r2SCAN-D4//ωB97X-D3(BJ) gives the gas-phase dissociative ionization e⁻ + Ge(CH2tBu)Cl3 → Ge(CH2tBu)Cl2⁺ + Cl + 2 e⁻ (remark: not checked against measurements) a thermochemical onset at 0 K of 11.20 eV.
DFT (LDA) gives Be-doped wurtzite ZnO with Be on 25% of cation sites ((0001) film at +3% biaxial strain, one quasi-random Zn36Be12O48 cell) (remark: not checked against measurements) a stiffened longitudinal acoustic velocity along c of 6.73 km/s.
r2SCAN with spin–orbit coupling + Boltzmann transport with a constant mean free path gives zirconium molybdenum silicide (ZrMoSi) (Pnma) (r2SCAN structure, axes b < a < c) (remark: not checked against measurements) a transverse ordinary magnetoresistance Δρ/ρ0 (three-axis mean, B × mean free path = 100 T·nm) of 4.0 %, a transverse ordinary magnetoresistance Δρ/ρ0 (three-axis mean, B × mean free path = 1000 T·nm) of 89 %, a longitudinal orbital magnetoresistance Δρ/ρ at Bℓ = 100 T nm, averaged over three axes of 1.2 % and a longitudinal orbital magnetoresistance Δρ/ρ at Bℓ = 1000 T nm, averaged over three axes of 20 %.
ωB97M-V//ωB97X-D3(BJ) predicts that the gas-phase dissociative ionization e⁻ + TiCl3(OEt) → TiCl2(OEt) + Cl⁺ + 2 e⁻ (remark: not checked against measurements) has a thermochemical onset at 0 K of 16.79 eV.
PW6B95-D3(BJ)//ωB97X-D3(BJ) predicts that the gas-phase reaction Si(CH3)3(NHSi(CH3)3) + Si(NH2)(OSiH3)3 → Si(CH3)3(NHSi(OSiH3)3) + Si(CH3)3(NH2) (second reactant: a molecular model of an amino group on oxide; surface modeled: silicon oxynitride) (remark: not checked against measurements) has a ΔrH(298 K) of -6.6 kJ mol⁻¹.
HSE06 (relaxed in HSE06) gives H interstitial in amorphous In-Ga-Zn-O (In:Ga:Zn = 2:2:1) (168-atom sample no. 6) (remark: a learned potential made the glass; not checked against measurements; the RPA puts such levels lower in energy) a thermodynamic transition level (+1/-1) below EC (most favorable site per charge state, only hydride configurations at q = -1) of -0.74 eV and an EC − ε(+1/-1) with each charge state at its lowest-energy site of -0.42 eV.
r2SCAN-D4//ωB97X-D3(BJ) gives the gas-phase dissociative ionization e⁻ + GeMe3Br → GeMe2Br + CH3⁺ + 2 e⁻ (remark: not checked against measurements) a thermochemical onset at 0 K of 13.25 eV.
RPBE//r2SCAN+rVV10 gives the reaction O-H* + O-Hf(C5H5)(NMe2)2* → (O)2Hf(C5H5)(NMe2)* + HNMe2 (later ligand exchange; following O-H* + HfCp(NMe2)3 → O-Hf(C5H5)(NMe2)2* + HNMe2; the grafted Hf is bonded to one O and one OH of the surface) on hexagonal La2O3(0001) hydroxylated to 10.0 OH/nm² (1.20 nm² cell) (remark: not checked against measurements) a reaction energy to the separated products of -0.75 eV, a ΔEr at the best site identified, products at infinite separation of -1.12 eV, a reaction energy ΔE before by-product desorption, products adsorbed of -0.20 eV and a desorption energy of the gaseous product of -0.54 eV.
DFT-r2SCAN gives the V_Si–He complex in nickel monosilicide (Pnma) (He next to 6 Ni and 4 Si) a He Bader charge of -0.09 e and a He Bader volume of 5.5 Å3.
r2SCAN+rVV10//rev-vdW-DF2 gives the reaction Cu(hfac)2* → Cu(hfac)* + hfac* on Al-terminated θ-CuAl2(001) precovered with 15.9 Al per nm² (1.83 nm² cell, hfac: hexafluoroacetylacetonate) (remark: the same calculation in rev-vdW-DF2 missed its lab check on clean surfaces' barriers) an apparent activation barrier, referenced to the gas-phase reactant of -4.60 eV.
DFT-r2SCAN gives an O atom (bonded to 3 In and 1 Ga; 2.66 Å from the defect) at an O vacancy holding one H (charge +1; as H on metal; the missing O was bonded to 1 In and 3 Ga; nearest metals Ga at 1.8 Å, In at 2.0 Å, Ga at 2.5 Å, Ga at 2.7 Å and Ga at 3.0 Å) in amorphous indium gallium oxide with an atomic In:Ga ratio of 1:1 (remark: not checked against measurements; a learned potential made the glass; without the cell's charged background, about 0.2 eV higher per unit of positive charge; with the core hole its sign may differ) an initial-state ΔBE(O 1s) vs. the O mean in the defect-free film of 0.84 eV and an initial-state chemical shift of the O 1s XPS binding energy from the same atom's defect-free value of 0.09 eV.
r2SCAN with HSE06 band edges predicts that O on Ge's site in GeSi3 (P-4m2) (an ordered alloy) (remark: this method missed its lab check) has an ε(−1/0) − Ev of 0.81 eV and an Ec − ε(−1/0) of 0.12 eV.
PBE0-D3(BJ)//ωB97X-D3(BJ) predicts that the electron-induced heterolytic cleavage CHF2CF2CHF2 → CHF2CFCHF2⁺ + F⁻ in the gas phase (parent molecule: 1,1,2,2,3,3-hexafluoropropane) (remark: not checked against measurements) has a thermochemical onset at 0 K of 11.05 eV.
r2SCAN ΔSCF on r2SCAN+rVV10 geometries predicts that a Cl atom (bonded to H, and to Si of the surface) of intact adsorbed HCl on clean β-Si3N4(0001) surface (coverage 0.67 per nm²) (remark: not checked against measurements; the surface is metastable, as it has a lower form; at best metastable, as a reacted form is lower) has a Cl 2p3/2 binding energy shift relative to Cl bonded to H in gas-phase HCl of 0.35 eV, a Cl 2p3/2 initial-state shift vs. H-bound Cl in HCl(g) of 2.60 eV and a screening contribution to the Cl 2p3/2 binding energy shift with respect to Cl bound to H in gaseous HCl of -2.25 eV.
DFT-PBEsol predicts that wurtzite GaN with Ca on 8.33% of the cation sites and Hf on 8.33% of the cation sites ((0001) film at +2% biaxial strain, one quasi-random Ga40Ca4Hf4N48 cell) (remark: not checked against measurements) has a static dielectric constant perpendicular to c at fixed strain of 11.60 and a static dielectric constant parallel to c at constant strain, ε∥^S of 13.68.
r2SCAN-D4//ωB97X-D3(BJ) gives the gas-phase bond fission of FeF(CO) yielding Fe(CO) + F (remark: not checked against measurements; a ground state's spin is unsure) an energy required to break the bond at T = 0 K of 5.75 eV.
DFT-r2SCAN predicts that an O atom (bonded to 1 In, 1 Ga and 1 Zn; 3.97 Å from the defect) at an O vacancy holding two H (charge 0; as two H on metals; the missing O was bonded to 2 In and 1 Zn; nearest metals In at 2.0 Å, Zn at 2.1 Å, In at 2.1 Å, Zn at 3.6 Å and Zn at 3.6 Å) in low-density amorphous InGaZnO4 (5.53 g/cm³) (remark: such values missed their lab check; a learned potential made the glass) has a ¹⁷O quadrupole coupling C_Q (eQV_zz/h) of 5.41 MHz and an EFG asymmetry parameter η of 0.59.
CCSD(T)//ωB97X-D3(BJ) predicts that the I-loss channel forming AlH2⁻ in DEA to gaseous AlH2I (remark: not checked against measurements) has a thermochemical onset at 0 K of 2.47 eV.
rev-vdW-DF2 predicts that the reaction MoO2(NH)Br2* → MoO2(NH)Br* + Br* on Mo/N-terminated β-Mo2N(001) (remark: this method puts whole depositions too far uphill; the program warned about an electronic state) has a reaction energy with each species adsorbed separately of -1.40 eV.
PBE0-D3(BJ)/SMD//B3LYP-D4 predicts that the Si-N hydrolysis reaction, assisted by H2PO4⁻, in aqueous etching of silicon nitride (modeled as a SiF3-N(SiH3)2 cluster) (3 further explicit waters, etchant at 1 mol/L, associative path) (remark: this method missed its lab check) has a free energy of the pre-reaction complex with respect to the isolated reactants at 25 °C of 32.8 kJ mol⁻¹, a Gibbs free energy of the first transition state (Si-O bond formation and H transfer) relative to the separated reactants at 25 °C of 39.4 kJ mol⁻¹, a relative Gibbs energy of intermediate 1 (adduct, 25 °C, separated reactants = 0) of -17.9 kJ mol⁻¹, a ΔG‡(TS2) with respect to the separated reactants for Si–O bond formation at 25 °C of 15.0 kJ mol⁻¹, a free energy of intermediate 2 (an adduct) with respect to the isolated reactants at 25 °C of -0.6 kJ mol⁻¹ and a free energy of the third transition state (Si-O bond breaking with hydrogen transfer) with respect to the isolated reactants at 25 °C of 28.5 kJ mol⁻¹.
transition-state theory on optB88-vdW//r2SCAN+rVV10 gives the reaction MoOF4 → MoOF3* + F* at a full inhibitor layer of aniline (bound by aniline → C6H6N* + ½ H2; 4.5 per nm²) on TiN(100) (clean surface) (1.78 nm² cell, gas at 10 Pa) (remark: not checked against measurements; from a constrained structure, not a true saddle; other bonds change too; the inhibitors move aside, over an unknown barrier; the top may be a constrained point on the way into the layer; with estimated vibrations) a log10 of the reverse rate constant in s⁻¹ at 400 °C of -11.9.
DFT-r2SCAN predicts that a Ge dangling bond with three Ge back-bonds in the near-interface region of Ge(001) covered by GeO2 (1.5 Å into the Ge from interface 2, total charge 0, reaction: Ge• + H2 → Ge-H + H) (remark: one path at one site in one model; the released atom ends up bonded, not free; the reactants have a lower arrangement; only H's modes are counted; not checked against measurements) has a ZPE correction to the forward barrier (H) of -0.113 eV, a zero-point energy contribution to the forward reaction barrier for deuterium of -0.080 eV, a change in reverse barrier height due to zero-point energy, H case of -0.106 eV, a zero-point shift of the backward barrier, ²H of -0.075 eV, a change in reaction energy due to zero-point energy, for hydrogen of -0.006 eV and a ZPE(final state) − ZPE(initial state), D isotope of -0.005 eV.
HSE06 on r2SCAN geometries predicts that an O atom (bonded to 4 In; 2.92 Å from the defect) at an O vacancy holding one H (charge -1; as H on metal; the missing O was bonded to 1 In and 2 Ga; nearest metals Zn at 1.7 Å, In at 1.8 Å, In at 2.3 Å, In at 2.4 Å and Ga at 3.5 Å) in amorphous mixed oxide of indium, gallium and zinc in the atomic proportions 4:1:1 (remark: such values missed their lab check; a learned potential made the glass; metals trap two of the electrons, and in HSE06 such forms are almost never as stable as charge +1) has a ¹⁷O quadrupole coupling C_Q (eQV_zz/h) of 2.32 MHz.
DFT-HSE06 predicts that a pair made of a vacant oxygen site and a sodium-for-zinc substitution (VO–NaZn) in wurtzite zinc monoxide (P63mc) (in its lowest form at each charge) (remark: not checked against measurements) has a relaxation volume for q = +1, EF at the VBM of 13.8 Å3, a relaxation volume in charge state +1 with the Fermi level at the conduction band minimum of 16.4 Å3, a biaxial strain coefficient of the formation energy ((001) plane, tensile strain positive) in charge state +1, Fermi energy at the valence-band maximum of -167 meV/%, a strain derivative of the defect formation energy for uniaxial stress along [100] (tensile strain positive), charge state +1, EF at the VBM, minimum over defect orientations of -52 meV/% and a maximum strain derivative of the defect formation energy over orientations, uniaxial tension along [100], charge state +1, Fermi level at the VBM of -44 meV/%.